We ran r2SCAN meta-GGA on IrSbS (space group Pmn2_1) and found that its ΔHf is -0.56 eV per atom.
We ran GGA-PBE on Y2MgSn2 (space group P4/mbm) (wavelength: 300, thickness: 10) and found that its smallest principal value of ħω_p is 2.48 eV, its reflectance (300 nm) is 55 %, its LSPR quality factor −ε′/ε″ (λ = 300 nm) is 0.45, its perceptual lightness L* is 77, its a* is 1 and its b* is 0.00.
When Li2CaSiO4 (space group Pmn2_1) is calculated with r2SCAN meta-GGA, the mass per unit volume is 2.85 g/cc, the energy relative to the most stable decomposition products is 10 meV per atom and the E_coh is 5.56 eV per atom.
We ran r2SCAN meta-GGA on marcasite-type FeP2 (space group Pnnm) and found that its mass per unit volume is 5.19 g/cc, its energy relative to the most stable decomposition products is -38 meV per atom and its E_coh is 4.25 eV per atom. In experiments on it, the density is 5.12 g/cm³ (X-ray).
When CaMg2GaN3 (space group P6_3mc) is calculated with r2SCAN meta-GGA, the magnetization M is 0.00 μB/atom.
When RaBaNb2O7 (space group Cmc2_1) is calculated with r2SCAN meta-GGA, the calculated E_gap is 3.30 eV.
We ran r2SCAN+rVV10 on K2Ti2O5 (space group C2/m) and found that its atomic volume is 15.3 Å³/atom.
When K2Mg3AgSb3 (space group P-6) is calculated with r2SCAN meta-GGA, the ΔHf is -0.57 eV per atom.
When Sc2(CN2)3 (space group C2/m) is calculated with DD-r2SCANH, the calculated E_gap is 4.90 eV.
We ran r2SCAN+rVV10 on La2Ge2S (space group R-3m) and found that its mass per unit volume is 6.17 g/cc, its energy relative to the most stable decomposition products is 24 meV per atom, its E_coh is 5.37 eV per atom and its total DOS at the Fermi energy is 0.35 per eV per atom.
We ran G₀W₀@r2SCAN on GeTe (space group Imm2) (start: r²SCAN) and found that its lowest direct QP gap from one-shot GW starting from r2SCAN is 0.83 eV and its difference between the direct and fundamental band gaps (G0W0 from r2SCAN) is 0.10 eV.
We ran DFT-LDA on Cr2N (space group P-31m) and found that its TD-DFT optical penetration depth δp at λ = 30.4 nm is 25.0 nm, its TD-DFT optical penetration depth δp at λ = 58.4 nm is 6.8 nm, its reflectance at a wavelength of 30.4 nm from time-dependent density functional theory is 0.35 % and its reflectance at a wavelength of 58.4 nm from time-dependent density functional theory is 18.7 %.